Calculated properties

Compound & System & Functional & Remark & Result \\
\hline
bare Ru(0001) & surface Ru atom (bonded to 9 Ru, and to Cl of the adsorbate; level with the adsorbate-free surface's top heavy atom; one of 7 alike) beside reacted WCl6 (split into Cl4W (on Ru) and 2 × Cl (on Ru)), coverage 0.99 per nm² & RPBE ΔSCF on r²SCAN+rVV10 geometries & its lab check passed, but had no case like this; other products may be lower & Ru 3d5/2 BE (vs. EF, one-point calibration to experiment) 279.73 eV; binding energy offset of the ruthenium 3d5/2 photoemission peak from the substrate's own peak -0.26 eV \\
pristine (001) facet of m-HfO2 & Ru atom (bonded to 7 C, and to O of the surface) of intact adsorbed Ru(EtCp)2, coverage = 0.95/nm2 & HSE06 ΔSCF on r²SCAN+rVV10 geometries & its lab check passed, but had no case like this; the surface is metastable, as it has a lower form; partly dissociated, with a bond stretched by over 18%; its calibration, in a metal, may not carry over; a bond of the surface opens; less sure for a transition metal in a compound & EB(Ru 3d5/2) (adsorbate-free surface E_vac = 0, calibrated to one experimental line) 286.06 eV \\